First-principles data

monoclinic Mg$_{2}$O$_{7}$Sb$_{2}$ [C2/m, no. 12]
functional: SevenNet-0 (machine-learned potential)
remark: without LO-TO splitting
highest-frequency Γ mode without LO–TO splitting: 880 1/cm

Ni2GeO4 [Fd-3m], at 7.5 GPa
functional: PBEsol
remark: doubtful: two programs disagree under PBEsol
refractive index at 193 nm: 1.487

LaCoGe [P4/nmm], spins alternating (110) planes
functional: HISS
net magnetic moment μ: 0.00 μB per atom

tetragonal Fe$_{4}$IrTi$_{5}$ [P4/mmm, no. 123]
functional: LDA+SOC
density of states within about 0.2 eV of the Fermi energy: 0.727 states/eV per atom
largest atomic spin magnetic moment: 0.397 μ_B
largest single-atom μ$_{orb}$ (magnitude): 0.009 μ_B

trigonal As$_{2}$Li$_{2}$Th [P$\bar{3}$m1, no. 164]
functional: PBEsol
θ$_{D}$^el: 287.5 K

SrEu4Mg [P4/mmm]
functional: r²SCAN
E$_{f}$: -0.05 eV per atom

Pd8Sn2Bi [C2/m], +1.6% uniaxial strain along [100], other dimensions held
functional: r²SCAN
calculated band gap: 0.00 eV

monoclinic Co$_{2}$Fe$_{4}$Ni$_{3}$ [C2/m, no. 12]
functional: EAM (force field)
volume: 11.3 Å3/atom